Within r2SCAN+D3(BJ), monoclinic Re2SeTe3 (space group No. 11) is found to have a density of 9.495 g/cm³, a mean distance to the nearest neighbour of 2.599 Å, a lattice constant a of 6.217 Å, a lattice constant b of 3.407 Å, a lattice constant c of 13.91 Å and a β of the conventional cell of 98.10 °.